Calculated properties

polar orthorhombic (Pca21) HfO2 with Sr on 6.25% of the cation sites and Ta on 12.5% of the cation sites, stress-free, one quasi-random Hf26Ta4Sr2O64 cell, lowest unconstrained path found for polarization reversal in 32 formula units by DFT-PBEsol (remark: not checked against measurements; the saddle is unconfirmed) => ferroelectric switching barrier 35.0 meV per formula unit
In and Gd co-doped wurtzite AlN (16.7% and 16.7% of cation sites, respectively), zero stress, one Al32In8Gd8N48 SQS supercell, best unconstrained minimum-energy path found for switching 48 f.u. by DFT-PBEsol (remark: not checked against measurements) => ferroelectric switching barrier 64.1 meV per formula unit
Hf0.5Zr0.5O2:(Sr,W) in the polar Pca2₁ phase, on 6.25% and 6.25% of cation sites respectively, fully relaxed at zero stress, one Hf14Zr14Sr2W2O64 special quasirandom structure, uniform switching path that exchanges the polar and spacer layers by DFT (r2SCAN) (remark: not checked against measurements) => ferroelectric switching barrier 24.5 meV per formula unit, end-point energy difference of the switching path (final minus initial) at fixed dopant arrangement -7.0 meV per formula unit, spontaneous polarisation along c, taken as half the switched charge 49.6 μC/cm2
HfO2:(Ba,Mo) in the polar Pca2₁ phase, on 3.12% and 3.12% of cation sites respectively, zero stress, one Hf30BaMoO64 SQS supercell, coherent switching path through the t-phase by DFT (r2SCAN) (remark: not checked against measurements) => ferroelectric switching barrier 49.6 meV per formula unit, end-point energy difference of the switching path (final minus initial) at fixed dopant arrangement -13.8 meV per formula unit, spontaneous polarisation along c, taken as half the switched charge 49.1 μC/cm2
HfO2:(Y,Ta) in the polar Pca2₁ phase, on 6.25% and 6.25% of cation sites respectively, (001) thin film, in-plane biaxial strain 0%, one Hf28Y2Ta2O64 quasirandom supercell, homogeneous ferroelectric switching along the Pbcm path in which O²⁻ penetrates the cation planes by r2SCAN+rVV10 (remark: not checked against measurements) => ferroelectric switching barrier 162.6 meV per formula unit, end-point energy difference of the switching path (final minus initial) at fixed dopant arrangement 0.2 meV per formula unit, spontaneous polarisation along c, taken as half the switched charge 68.1 μC/cm2
wurtzite AlN with Sr on 8.33% of the cation sites and Ge on 8.33% of the cation sites, stress-free, one quasi-random Al40Sr4Ge4N48 cell, lowest unconstrained path found for polarization reversal in 48 formula units by r2SCAN+rVV10 (remark: not checked against measurements) => ferroelectric switching barrier 80.4 meV per formula unit
polar orthorhombic (Pca21) ZrO2 with Er on 6.25% of the cation sites and compensating vacancies on 1.56% of the O sites, (001) film at +2% biaxial strain, one quasi-random Zr30Er2O63 cell, uniform polarization reversal with oxygen crossing the cation planes, through Pbcm by DFT (r2SCAN) (remark: not checked against measurements) => ferroelectric switching barrier 157.9 meV per formula unit, end-point energy difference of the switching path (final minus initial) at fixed dopant arrangement 3.0 meV per formula unit, spontaneous polarisation along c, taken as half the switched charge 71.3 μC/cm2
Hf0.5Zr0.5O2:(Mg,Ta) in the polar Pca2₁ phase, on 6.25% and 12.5% of cation sites respectively, zero stress, one Hf13Zr13Ta4Mg2O64 SQS supercell, best unconstrained minimum-energy path found for switching 32 f.u. by DFT (r2SCAN) (remark: not checked against measurements) => ferroelectric switching barrier 40.4 meV per formula unit
Zn and Zr co-doped wurtzite GaN (16.7% and 16.7% of cation sites, respectively), (0001) thin film, 0% epitaxial strain, one Ga32Zn8Zr8N48 SQS supercell, lowest unconstrained path found for ferroelectric switching of 48 f.u. by DFT (LDA) (remark: not checked against measurements) => ferroelectric switching barrier 88.3 meV per formula unit
polar orthorhombic (Pca21) HfO2 with Tm on 12.5% of the cation sites and compensating vacancies on 3.12% of the O sites, stress-free, one quasi-random Hf28Tm4O62 cell, uniform polarization reversal with oxygen crossing the cation planes, through Pbcm by DFT (LDA) (remark: not checked against measurements) => ferroelectric switching barrier 178.3 meV per formula unit, end-point energy difference of the switching path (final minus initial) at fixed dopant arrangement 17.9 meV per formula unit, spontaneous polarisation along c, taken as half the switched charge 70.8 μC/cm2
wurtzite AlN with Ga on 12.5% of the cation sites and Lu on 12.5% of the cation sites, stress-free, one quasi-random Al36Ga6Lu6N48 cell, lowest unconstrained path found for polarization reversal in 48 formula units by DFT (r2SCAN) (remark: not checked against measurements) => ferroelectric switching barrier 75.4 meV per formula unit
Zn and Si co-doped wurtzite Al0.67Sc0.33N (2.08% and 2.08% of cation sites, respectively), σ = 0, Al30Sc16SiZnN48 SQS (one configuration), homogeneous P reversal, wurtzite → h-BN-like → inverted wurtzite by r2SCAN+rVV10 (remark: not checked against measurements) => ferroelectric switching barrier 87.0 meV per formula unit, end-point energy difference of the switching path (final minus initial) at fixed dopant arrangement 7.7 meV per formula unit, spontaneous polarisation along c, taken as half the switched charge 111.4 μC/cm2
polar orthorhombic (Pca21) HfO2 with Y on 6.25% of the cation sites and compensating vacancies on 1.56% of the O sites, (001) film at -3% biaxial strain, one quasi-random Hf30Y2O63 cell, uniform polarization reversal with oxygen crossing the cation planes, through Pbcm by DFT (LDA) (remark: not checked against measurements) => ferroelectric switching barrier 124.0 meV per formula unit, end-point energy difference of the switching path (final minus initial) at fixed dopant arrangement 2.1 meV per formula unit, spontaneous polarisation along c, taken as half the switched charge 67.5 μC/cm2
Hf0.75Zr0.25O2:Sr (Pca2₁, 6.25% cation-site substitution, 3.12% of O sites vacant for charge balance), zero stress, one Hf23Zr7Sr2O62 SQS supercell, best unconstrained minimum-energy path found for switching 32 f.u. by DFT (LDA) (remark: not checked against measurements) => ferroelectric switching barrier 22.4 meV per formula unit
polar Pca21 ZrO2 containing 12.5 Al atoms per 100 cation sites and 3.12 compensating vacancies per 100 O sites (dopants successively filling adjacent cation sheets normal to [001]), Pbcm-mediated uniform switching, O displaced through the metal planes, Zr28Al4O62 supercell, no external stress by DFT-PBEsol (remark: not checked against measurements; the polar phase is strongly distorted) => ferroelectric switching barrier 94.5 meV per formula unit, end-point energy difference of the switching path (final minus initial) at fixed dopant arrangement -0.1 meV per formula unit, spontaneous polarisation along c, taken as half the switched charge 74.0 μC/cm2
Mg and Sn co-doped wurtzite AlN (25% and 25% of cation sites, respectively), zero stress, one Al24Mg12Sn12N48 SQS supercell, best unconstrained minimum-energy path found for switching 48 f.u. by DFT (LDA) (remark: not checked against measurements) => ferroelectric switching barrier 82.0 meV per formula unit
ZrO2:(Zn,Mo) in the polar Pca2₁ phase, on 3.12% and 3.12% of cation sites respectively, zero stress, one Zr30ZnMoO64 SQS supercell, best unconstrained minimum-energy path found for switching 32 f.u. by DFT-PBEsol (remark: not checked against measurements) => ferroelectric switching barrier 18.0 meV per formula unit
Y-doped wurtzite AlN with Y on 8.33% of cation sites, (0001) epitaxial film, biaxial strain of +1%, alloy modelled by one Al44Y4N48 SQS, spatially uniform P reversal passing through hexagonal BN-like layers by r2SCAN+rVV10 (remark: not checked against measurements) => ferroelectric switching barrier 336.8 meV per formula unit, end-point energy difference of the switching path (final minus initial) at fixed dopant arrangement 0.6 meV per formula unit
Sn-doped polar orthorhombic HfO2 (Pca2₁) with Sn on 6.25% of cation sites, (111) thin film, in-plane biaxial strain -2%, one Hf30Sn2O64 quasirandom supercell, homogeneous ferroelectric switching along the Pbcm path in which O²⁻ penetrates the cation planes by DFT (r2SCAN) (remark: not checked against measurements) => ferroelectric switching barrier 161.0 meV per formula unit, end-point energy difference of the switching path (final minus initial) at fixed dopant arrangement -3.8 meV per formula unit, spontaneous polarisation along c, taken as half the switched charge 68.9 μC/cm2
wurtzite ZnO doped with Ga (4.17% of cation sites), charge-compensated by cation vacancies (2.08% of cation sites), zero stress, one Zn45Ga2O48 SQS supercell, best unconstrained minimum-energy path found for switching 48 f.u. by DFT (r2SCAN) (remark: not checked against measurements) => ferroelectric switching barrier 48.8 meV per formula unit
Pca2₁ ZrO2, (101) film, ε_biax = 0%, homogeneous ferroelectric switching, oxygen-crossing path, Pbcm intermediate structure by DFT (r2SCAN) (remark: not checked against measurements) => ferroelectric switching barrier 148.4 meV per formula unit, spontaneous polarisation along c, taken as half the switched charge 67.8 μC/cm2
Ce-doped polar orthorhombic HfO2 (Pca2₁) with Ce on 12.5% of cation sites, (001) thin film, in-plane biaxial strain +2%, one Hf28Ce4O64 quasirandom supercell, homogeneous ferroelectric switching along the Pbcm path in which O²⁻ penetrates the cation planes by DFT (r2SCAN) (remark: not checked against measurements) => ferroelectric switching barrier 186.6 meV per formula unit, end-point energy difference of the switching path (final minus initial) at fixed dopant arrangement -0.2 meV per formula unit, spontaneous polarisation along c, taken as half the switched charge 76.0 μC/cm2
S-for-anion substituted Pca21 ZrO2, 1.56% of the anion sites, stress: 0, cell: Zr32O63S, polarization switching: homogeneous, path: via tetragonal by r2SCAN+rVV10 (remark: not checked against measurements; probably an upper bound) => ferroelectric switching barrier 50.6 meV per formula unit
O-deficient orthorhombic Pca2_1 ZrO2 with uncompensated vacancies on 3.12% of the O sites, (111) film at -2% biaxial strain, Zr32O62 cell, lowest unconstrained path found for polarization reversal in 32 formula units by DFT-PBEsol (remark: not checked against measurements; the path passes a structure below both polar states; a path that begins at a vacancy wasn't tried) => ferroelectric switching barrier 19.3 meV per formula unit
HfO2:(La,Nb) in the polar Pca2₁ phase, on 6.25% and 6.25% of cation sites respectively, uniform switching with polar-spacer interchange, (001) film, ε_biax = -2%, one quasirandom Hf28La2Nb2O64 cell by DFT-PBEsol (remark: not checked against measurements) => ferroelectric switching barrier 55.8 meV per formula unit, end-point energy difference of the switching path (final minus initial) at fixed dopant arrangement -2.7 meV per formula unit, spontaneous polarisation along c, taken as half the switched charge 58.1 μC/cm2
Be and Zr co-doped wurtzite GaN (25% and 25% of cation sites, respectively), zero stress, one Ga24Be12Zr12N48 SQS supercell, best unconstrained minimum-energy path found for switching 48 f.u. by HSE06 on r2SCAN+rVV10 geometries (remark: not checked against measurements) => ferroelectric switching barrier 59.1 meV per formula unit
polar orthorhombic (Pca21) Hf0.5Zr0.5O2 with Zn on 3.12% of the cation sites and W on 3.12% of the cation sites, stress-free, one quasi-random Hf15Zr15ZnWO64 cell, lowest unconstrained path found for polarization reversal in 32 formula units by DFT-PBEsol (remark: not checked against measurements) => ferroelectric switching barrier 38.0 meV per formula unit
Ca and Sn co-doped wurtzite GaN (12.5% and 12.5% of cation sites, respectively), zero stress, one Ga36Ca6Sn6N48 SQS supercell, best unconstrained minimum-energy path found for switching 48 f.u. by DFT (LDA) (remark: not checked against measurements) => ferroelectric switching barrier 81.8 meV per formula unit
wurtzite AlN with Zn on 16.7% of the cation sites and Hf on 16.7% of the cation sites, (0001) film at +2% biaxial strain, one quasi-random Al32Zn8Hf8N48 cell, lowest unconstrained path found for polarization reversal in 48 formula units by HSE06 on r2SCAN+rVV10 geometries (remark: not checked against measurements) => ferroelectric switching barrier 62.5 meV per formula unit
HfO2:Gd (Pca2₁, 6.25% cation-site substitution, 1.56% of O sites vacant for charge balance), (111) film with εxx = εyy = +3% in the film plane, one Hf30Gd2O63 SQS supercell, all polar units switched together via the tetragonal phase by DFT-PBEsol (remark: not checked against measurements; the tetragonal structure is no minimum here, so the path may pass by others) => ferroelectric switching barrier 31.4 meV per formula unit, end-point energy difference of the switching path (final minus initial) at fixed dopant arrangement 14.9 meV per formula unit, spontaneous polarisation along c, taken as half the switched charge 39.0 μC/cm2
wurtzite Zn0.67Mg0.33O with Al on 12.5% of the cation sites and compensating vacancies on 6.25% of the cation sites, stress-free, one quasi-random Zn23Mg16Al6O48 cell, uniform polarization reversal through the layered hexagonal structure by DFT (r2SCAN) (remark: not checked against measurements) => ferroelectric switching barrier 30.6 meV per formula unit, end-point energy difference of the switching path (final minus initial) at fixed dopant arrangement -1.7 meV per formula unit
Hf0.5Zr0.5O2:Lu (Pca2₁, 6.25% cation-site substitution, 1.56% of O sites vacant for charge balance), uniform switching with polar-spacer interchange, (111) film, ε_biax = +2%, one quasirandom Hf15Zr15Lu2O63 cell by DFT (LDA) (remark: not checked against measurements) => ferroelectric switching barrier 26.9 meV per formula unit, end-point energy difference of the switching path (final minus initial) at fixed dopant arrangement 8.7 meV per formula unit, spontaneous polarisation along c, taken as half the switched charge 46.4 μC/cm2